DFT results

We ran rev-vdW-DF2//r2SCAN+rVV10 on a rearranged form of fluorinated α-Al2O3(1-102), with terminal F and bridging F, after replacing 2.5 O per nm² by 2 F each (simulation cell with a 1.22 nm² cross-section parallel to the surface) (remark: a rebuilt layer, which a real surface needn't reach) and found that its vacuum level shift relative to the unmodified surface, referenced to the electrostatic potential deep in the slab is 0.83 eV.
When the dissociation of adsorbed Si₃H₈ into adsorbed SiH₃SiH₂ and SiH₃ on Si-terminated NbSi₂(10-12) with 6.5 preadsorbed Br atoms per nm² (1.53 nm² of surface per periodic cell) is calculated with harmonic transition-state theory on rev-vdW-DF2 (remark: this method missed its lab check on clean surfaces' barriers; the surface itself rearranges; an adsorbed state may be short-lived; the layer rearranges into a higher form than its reference, and a lower one may exist; only an estimate, as no saddle converged), the log₁₀ of the forward rate constant kf (s⁻¹) at 200 °C is -12.8, the log₁₀ of the forward rate constant kf (s⁻¹) at 300 °C is -9.0 and the log₁₀ of the forward rate constant kf (s⁻¹) at 400 °C is -6.3.
We ran RPBE + harmonic transition-state theory on rescaled r2SCAN geometries and vibrations on Nᵢ diffusion in IrO₂ (P4₂/mnm) (in its equilibrium configuration N kicks out a host O atom and occupies its site) (remark: not checked against measurements; most of the impurity would be trapped at vacancies, so a measured diffusivity would be lower) and found that its log₁₀ D (D in m²/s) at 100 °C is -36.9, its log₁₀ D (D in m²/s) at 400 °C is -23.1, its log₁₀ D (D in m²/s) at 800 °C is -16.7, its Arrhenius activation energy Ea of diffusion at 400 °C is 2.30 eV and its log₁₀[D₀/(m² s⁻¹)] at 400 °C is -5.9.
We ran RPBE on rescaled r2SCAN geometries on (111) cleavage of FeAl (Pm-3m) (stepped fracture surface, lateral cell size 4.02 Å by 6.96 Å) (remark: not checked against measurements) and found that its relaxed work of separation W_sep for the lowest-energy structure found with r2SCAN (both surfaces combined) is 4.75 J m⁻².
When the reaction Ta((CH3)3CN)(HN(CH3)2)(N(CH3)2)2(NH2)* → Ta((CH3)3CN)(N(CH3)2)2(NH2)* + HN(CH3)2* on N-terminated ε-TaN(10-11) is calculated with harmonic transition-state theory on r2SCAN+rVV10//rev-vdW-DF2 (remark: the same calculation in rev-vdW-DF2 missed its lab check on barriers; the barrier may be too low, as DFT didn't follow the whole path), the log₁₀ of the forward rate constant kf (s⁻¹) at 200 °C is 12.5, the log₁₀ of the forward rate constant kf (s⁻¹) at 300 °C is 12.5, the log₁₀ of the forward rate constant kf (s⁻¹) at 400 °C is 12.5 and the base-10 logarithm of the per-site reverse rate constant in s⁻¹ at 300 °C and unit coverages is -8.3.
When interstitial O near the Si₂N₂O/Si(001) interface (Δz = 1.8 Å into Si from interface 2, 2 Si bonded in the 0 state, 2 Si in the -2 state) is calculated with HSE06 (remark: one site in one model; one charge is only metastable; this method missed its lab check), the E(0/-2) − EV, with EV of amorphous Si₂N₂O is 3.97 eV and the separation between the amorphous Si₂N₂O conduction-band edge and the 0/-2 trap level, EC − Et is 1.04 eV.
We ran PBEsol on the MnP-type NiSi (011) twin boundary with Ti in place of Si (boundary loaded with 1.51 solute atoms per nm²) (remark: not checked against measurements; the solute's site lies off the boundary plane) and found that its E_seg at the most stable site vs. the same site type in bulk NiSi (negative if bound) is 0.07 eV.
We ran HSE06 on a Ga vacancy near the interface between SiO₂ and GaN(1-100) (6.2 Å into the GaN from interface 2, site bonded to 4 N) (remark: one site in one model; this method missed its lab check) and found that its ET,vert(-2→-3) − EV(GaN) is 3.06 eV, its E_rel (q: -2 → -3, after the vertical transition) is 0.65 eV, its ET,vert(-3→-2) − EV(GaN) is 1.86 eV, its E_rel (q: -3 → -2, after the vertical transition) is 0.55 eV and its configuration-coordinate difference ΔQ between the -2 and -3 charge states is 1.8 amu^½ Å.
When the reaction Ni(CH2CHCH2)(Cp)* → Ni(cyclo[CCHCHCHCH])(CH2CHCH2)* + H* on Al/Ni-terminated NiAl(110) precovered with 3.0 (Cp) per nm² (1.64 nm² of surface per periodic cell) is calculated with harmonic transition-state theory on RPBE//rev-vdW-DF2 (remark: may be too fast, as any rise to the separated fragments isn't counted; the reactant is unbound in this method, so this means little), the log₁₀ of the forward rate constant kf (s⁻¹) at 200 °C is -13.7, the log₁₀ of the forward rate constant kf (s⁻¹) at 300 °C is -9.2 and the log₁₀ of the forward rate constant kf (s⁻¹) at 400 °C is -6.0.
When the recoil ejection of Zn from the surface of OH-terminated a-InGaZnO₄, reconstructed, with 3.4 Br/nm² substituted for OH (outward normal kick of 13.34 eV, Zn site with 3 Zn-O and 1 Zn-Br bonds to the surface, 1.80 Å down from the uppermost atom, 1.16 nm² surface cell at 0 K, one trajectory) is calculated with r2SCAN molecular dynamics (remark: a learned potential made the glass), the kinetic energy of Zn along the surface normal at t = 73.02 fs is 3.77 eV, the kinetic energy of Zn along the surface normal at t = 89.52 fs is 2.63 eV, the kinetic energy of Zn along the surface normal at t = 109.02 fs is 1.65 eV, the kinetic energy of Zn along the surface normal at t = 136.02 fs is 0.77 eV, the kinetic energy of Zn along the surface normal at t = 175.02 fs is 0.39 eV and the kinetic energy of Zn along the surface normal at t = 235.02 fs is 0.16 eV.
We ran rev-vdW-DF2 on r2SCAN+rVV10 geometries on the reaction Ge-Ge + CH3OH → Ge-OCH3 + H-Ge of one molecule with one Ge-Ge bond in amorphous GeSe (at one 2.55 Å bond picked for a low transition state, with the attacked Ge bonded to 1 Se and 3 Ge, and the leaving Ge to 3 Se and 1 Ge at angles of 110°, 110° and 127° to the bond) (remark: not checked against measurements; a learned potential made the glass; other bonds change too) and found that its pre-reaction complex (PRC) formation energy from the free gas molecule and the empty glass host is 0.60 eV.
When SiH4 adsorbed on Si-terminated TaSi2(10-12) precovered with 3.9 N(CH3)2 per nm² (1.53 nm² cell) is calculated with optB88-vdW//rev-vdW-DF2 (remark: the same calculation in rev-vdW-DF2 missed its lab check on clean surfaces; the layer rearranges into a higher form than its reference, and a lower one may exist), the chemisorption or physisorption energy (negative if bound) is -0.12 eV.
When a substitutional aluminum impurity at the silicon site in 4H-SiC (4H polytype, charge 0, spin 1/2, on the hexagonal site of Si, about C1 symmetry, nucleus: C with 4 Si at 1.89 to 1.90 Å, 6.25 Å from the atom with the most spin) is calculated with HSE06 (remark: the cell is far too small for this state; sensitive to the k-mesh; rough, as it's sensitive to the k-mesh), the ¹³C isotropic hyperfine parameter a_iso is 3.72 MHz and the ¹³C anisotropic hyperfine parameter b (A∥ = a + 2b) is 5.53 MHz.
We ran HSEsol on the aluminum–aluminum complex (Al_Ge–Al_Ge) in rutile GeO₂ (P4₂/mnm) (lowest-energy configuration for each charge state) (remark: not checked against measurements) and found that its relaxation volume of the defect with charge 0 is 0.8 Å3.
When an In atom (neighbours O at 2.06, 2.08 and 2.08 Å; nearest metal Zn at 3.07 Å; 1.89 Å from the defect) with the most spin in its sphere at an O vacancy with one H 3.6 Å away (charge 0; as H on metal; the missing O was bonded to 2 In and 2 Zn; the metals nearest to the vacant site are In at 1.9 Å, In at 2.2 Å, Zn at 2.3 Å, Zn at 2.5 Å and In at 3.5 Å) in amorphous mixed oxide of indium, gallium and zinc in the atomic proportions 1:1:4 is calculated with LAK on r2SCAN geometries (remark: not checked against measurements; a learned potential made the glass; it may ionize in a larger cell; the isotropic part lacks core polarization; this form is never the stable one in HSE06), the ¹¹⁵In isotropic hyperfine coupling constant is 2395 MHz, the principal value of A(¹¹⁵In) with the smallest magnitude is 2308 MHz, the ¹¹⁵In HFCC (intermediate-magnitude principal component) is 2312 MHz and the ¹¹⁵In hyperfine interaction along the principal axis of strongest coupling is 2564 MHz.
When the reaction Sn* + 4 F* + Ga(NMe2)3(g) → Sn vacancy + SnF3(NMe2)(g) + GaF(NMe2)2(g) at a top Sn atom (originally bonded to 5 O and 1 F) on fluorinated rutile SnO₂(110) (9.3 F/nm²) (simulation cell with a 1.29 nm² cross-section parallel to the surface) is calculated with HSE06-D3(BJ)//r2SCAN+rVV10 (remark: r2SCAN+rVV10 missed its lab check on which materials etch; sensitive to the slab's thickness), the energy change of the overall reaction per etched atom is 5.30 eV.